Relaxed structures from a DFT study of the reaction Co(iPr-dad)2* → Co(CH3CH(CH3)NCHCNCH(CH3)CH3)(iPr-dad)* + H* on Si-terminated CoSi2(111) precovered with 4.0 CH3 per nm²

They can include metastable forms and reference structures, such as a clean host or a free molecule. Learned potentials proposed many of the starting structures, and made any amorphous part.

A slab (C6Co48H18Si96), relaxed in rev-vdW-DF2 with the first 72 atoms held:
168
Lattice="13.1029 0 0 -6.5515 11.3475 0 0 0 32.5" pbc="T T F"
Si 4.368 0 6
Si 10.919 0 6
Si 1.092 1.891 6
Si 7.643 1.891 6
Si -2.184 3.783 6
Si 4.368 3.783 6
Si 1.092 5.674 6
Si 7.643 5.674 6
Si -2.184 7.565 6
Si 4.368 7.565 6
Si -5.46 9.456 6
Si 1.092 9.456 6
Co 2.184 0 6.772
Co 8.735 0 6.772
Co -1.092 1.891 6.772
Co 5.46 1.891 6.772
Co 2.184 3.783 6.772
Co 8.735 3.783 6.772
Co -1.092 5.674 6.772
Co 5.459 5.674 6.772
Co -4.368 7.565 6.772
Co 2.184 7.565 6.772
Co -1.092 9.456 6.772
Co 5.459 9.456 6.772
Si 0 0 7.544
Si 6.551 0 7.544
Si 3.276 1.891 7.544
Si 9.827 1.891 7.544
Si 0 3.783 7.544
Si 6.551 3.783 7.544
Si -3.276 5.674 7.544
Si 3.276 5.674 7.544
Si 0 7.565 7.544
Si 6.551 7.565 7.544
Si -3.276 9.456 7.544
Si 3.276 9.456 7.544
Si 2.184 0 9.088
Si 8.735 0 9.088
Si -1.092 1.891 9.088
Si 5.46 1.891 9.088
Si 2.184 3.783 9.088
Si 8.735 3.783 9.088
Si -1.092 5.674 9.088
Si 5.459 5.674 9.088
Si -4.368 7.565 9.088
Si 2.184 7.565 9.088
Si -1.092 9.456 9.088
Si 5.459 9.456 9.088
Co 0 0 9.861
Co 6.551 0 9.861
Co 3.276 1.891 9.861
Co 9.827 1.891 9.861
Co 0 3.783 9.861
Co 6.551 3.783 9.861
Co -3.276 5.674 9.861
Co 3.276 5.674 9.861
Co 0 7.565 9.861
Co 6.551 7.565 9.861
Co -3.276 9.456 9.861
Co 3.276 9.456 9.861
Si 4.368 0 10.633
Si 10.919 0 10.633
Si 1.092 1.891 10.633
Si 7.643 1.891 10.633
Si -2.184 3.783 10.633
Si 4.368 3.783 10.633
Si 1.092 5.674 10.633
Si 7.643 5.674 10.633
Si -2.184 7.565 10.633
Si 4.368 7.565 10.633
Si -5.46 9.456 10.633
Si 1.092 9.456 10.633
Si 3.265 1.89 12.134
Si -0.017 3.805 12.145
Si -0.011 7.563 12.134
Si -3.292 9.479 12.145
Si 13.09 0.015 12.154
Si 9.861 1.894 12.174
Si 6.601 3.79 12.17
Si 3.294 5.66 12.151
Si 9.814 5.689 12.154
Si 6.585 7.568 12.174
Si 3.326 9.463 12.17
Si 0.018 11.334 12.151
Co 7.694 1.86 12.932
Co 4.401 3.774 12.9
Co 4.419 7.533 12.932
Co 1.125 9.447 12.901
Co 4.391 0.037 12.974
Co 1.093 1.949 13.002
Co 1.115 5.711 12.973
Co -2.183 7.623 13.002
Co -5.467 9.512 13.05
Co 10.939 0.011 13.073
Co -2.192 3.838 13.05
Co 7.663 5.685 13.074
Si 2.194 0.051 13.537
Si 5.499 1.906 13.533
Si 2.216 3.81 13.531
Si -1.082 5.725 13.537
Si 2.224 7.58 13.534
Si -1.059 9.484 13.531
Si -1.084 1.929 13.586
Si -4.359 7.602 13.586
Si 8.714 3.736 13.679
Si 5.45 5.614 13.671
Si 5.439 9.41 13.678
Si 2.174 11.288 13.67
Si 7.405 1.421 15.221
Si 4.12 3.329 15.2
Si 4.129 7.094 15.222
Si 0.845 9.003 15.2
Si 0.801 1.413 15.342
Si 0.774 5.191 15.271
Si -2.474 7.087 15.342
Si -2.502 10.865 15.271
Si 10.616 3.291 15.352
Si 7.373 5.149 15.351
Si 7.341 8.965 15.352
Si 4.097 10.823 15.35
Co 5.19 1.391 15.712
Co 11.702 1.376 15.739
Co 1.909 3.304 15.69
Co -1.404 5.168 15.664
Co 8.426 7.049 15.739
Co 1.915 7.064 15.713
Co -1.367 8.978 15.69
Co -4.68 10.842 15.664
Co 8.443 3.268 15.944
Co 5.168 8.941 15.943
Co 5.178 5.186 15.979
Co 1.902 10.859 15.978
Si 2.977 5.186 16.505
Si -0.299 10.86 16.505
Si 3 1.404 16.613
Si 9.563 1.411 16.629
Si -0.291 3.297 16.647
Si 6.254 3.258 16.593
Si -0.276 7.078 16.613
Si 6.287 7.085 16.629
Si 2.978 8.931 16.592
Si -3.567 8.97 16.647
Si 9.564 5.202 16.723
Si 6.288 10.876 16.723
C 3.158 1.511 18.503
C -0.259 3.354 18.543
C -0.117 7.186 18.503
C -3.536 9.027 18.543
C 9.503 5.251 18.618
C 6.226 10.926 18.618
H 3.481 2.529 18.775
H 0.209 8.203 18.774
H 3.921 0.803 18.857
H 0.519 2.691 18.944
H -1.233 3.036 18.945
H -0.051 4.377 18.887
H 8.448 5.237 18.935
H 0.644 6.476 18.858
H -2.762 8.358 18.944
H -4.512 8.716 18.944
H -3.32 10.048 18.887
H 5.171 10.912 18.934
H 0.148 0.485 19.02
H 2.207 1.293 19.01
H 10.006 4.367 19.037
H -3.126 6.157 19.021
H -1.068 6.971 19.011
H 6.729 10.043 19.038
